Simulation summary

Q: What does GGA-PBEsol give for intermetallic Sc$_{3}$Ni$_{2}$Hg (space group P4/mmm, tetragonal)?
A: The ΔH$_{f}$ is -0.51 eV atom⁻¹.

Q: What does HSE give for Mg$_{3}$Cd$_{4}$S$_{6}$Se (space group R3m, rhombohedral) (remark: doubtful: it includes the strain energy of another functional's geometry)?
A: The ΔH$_{f}$ is -1.06 eV atom⁻¹.

Task: estimate the SevenNet-0 (machine-learned potential) result for Cd$_{3}$Zn$_{2}$Se$_{3}$Te$_{2}$ (space group R3m, rhombohedral).
Answer: ΔH$_{f}$ -0.57 eV atom⁻¹

Task: estimate the r²SCAN result for Cd$_{3}$S$_{2}$Se (space group P$\bar{4}$m2, tetragonal).
Answer: ΔH$_{f}$ -0.78 eV atom⁻¹

Q: What does r²SCAN give for intermetallic Sc$_{4}$NiIn$_{3}$ (space group P4/mmm, tetragonal) (spins ferromagnetic)?
A: The ΔH$_{f}$ is -0.55 eV atom⁻¹.

Q: What does mBEEF give for V$_{5}$Ge (vanadium germanide) (space group Cmmm, orthorhombic) (remark: doubtful: it includes the strain energy of another functional's geometry)?
A: The ΔH$_{f}$ is -0.24 eV atom⁻¹.

Q: What does GGA-PBEsol give for SbAl7P2As6 (space group Pm)?
A: The ΔH$_{f}$ is -0.32 eV atom⁻¹.

Q: What does PET-OMat-S (machine-learned potential) give for intermetallic Ta$_{5}$Cr$_{3}$ (space group P4/mmm, tetragonal)?
A: The ΔH$_{f}$ is -0.03 eV atom⁻¹.